DFT results

## loss of F⁻ from RuFCl₃ on gas-phase electron attachment to leave neutral RuCl₃
PBE0-D3(BJ)//ωB97X-D3(BJ) results
remark: not checked against measurements; a ground state's spin is unsure
thermochemical threshold Eth(0 K): -0.10 eV

## reaction NiCp(NO)* → Ni(Cp)* + NO* on Ni-terminated δ-Ni2Si(100) (axes b < a < c)
r2SCAN+rVV10//rev-vdW-DF2 results
remark: this method puts whole depositions too far uphill
reaction energy E_rxn, non-interacting separate adsorbates: -0.01 eV

## isolated neutral Cu–Ba atom pair, lowest-energy electronic state found
scalar-relativistic r2SCAN results
HOMO eigenvalue at an interatomic distance of 0.7 Å: -2.46 eV
HOMO eigenvalue at an interatomic distance of 0.8 Å: -2.49 eV
HOMO eigenvalue at an interatomic distance of 0.9 Å: -2.45 eV
HOMO eigenvalue at an interatomic distance of 1 Å: -2.56 eV
HOMO eigenvalue at an interatomic distance of 1.1 Å: -2.67 eV
HOMO eigenvalue at an interatomic distance of 1.2 Å: -2.74 eV

## 3C-SiC [F-43m], Ge on C's site, charge +2, 2 unpaired electrons, no free-carrier scattering, 1e20 defects/cm³
r2SCAN + T-matrix and Boltzmann transport results
remark: this method missed its lab check on dopants that give free carriers; the defect's scattering is probably a little low; leaves out scattering by the defect's spin or reorientation; rough, as its electronic state depends on the k-points
mean defect scattering rate of 2 THz phonons: 0.76 ns⁻¹
mean defect scattering rate of 3 THz phonons: 6.6 ns⁻¹
mean defect scattering rate of 4 THz phonons: 93 ns⁻¹
mean defect scattering rate of 6 THz phonons: 170 ns⁻¹
mean defect scattering rate of 8 THz phonons: 180 ns⁻¹
mean defect scattering rate of 12 THz phonons: 130 ns⁻¹

## amorphous Si₃N₄ surface with 4.3 NH₂ nm⁻² and 4.3 NH nm⁻², HfCl4 adsorbed on a full inhibitor layer of butanal (bound by butanal → C4H8O*; 0.9 per nm²), 1.16 nm² surface unit cell
transition-state theory on HSE06-D3(BJ)//r2SCAN+rVV10 results
remark: not checked against measurements; one patch of a glass that a learned potential made; the slab has a lower form; with estimated vibrations
activation energy of non-dissociative desorption at 250 °C (Arrhenius): 2.16 eV
150 °C rate constant for desorption as the intact molecule, as log10(k/s⁻¹): -7.0
250 °C rate constant for desorption as the intact molecule, as log10(k/s⁻¹): -2.0
350 °C rate constant for desorption as the intact molecule, as log10(k/s⁻¹): 1.3

## gaseous In(NH2)2, name: diamidoindium
PBE0-D3(BJ)//ωB97X-D3(BJ) results
remark: not checked against measurements
vertical ionization potential: 7.65 eV
IP_ad: 6.66 eV
electron affinity at the fixed neutral geometry: 1.28 eV
adiabatic electron affinity (EA_a): 1.69 eV
vertical detachment energy (VDE) of the anion: 1.95 eV

## free-standing rock-salt (Fm-3m) MgO(210) slab with 16 cation layers, 2×1 supercell, 2 HF adsorbed on each surface per 39 Å² cell
one-shot HSE06 on r2SCAN+rVV10 orbitals and geometries results
remark: not checked against measurements; sensitive to the arrangement of H
ionisation potential shift relative to the clean slab (measured from the bulk valence band maximum, averaged over the two faces): 0.78 eV

## diffusion of In along the Σ9 (221)[11̄0] symmetric tilt grain boundary of fcc Cu
RPBE results
remark: the same calculation in r2SCAN missed its lab check
In_Cu–V_Cu pair migration barrier along [11̄0]: 0.76 eV
barrier to indium migration by an interstitial or interstitialcy mechanism along [11̄0]: 0.44 eV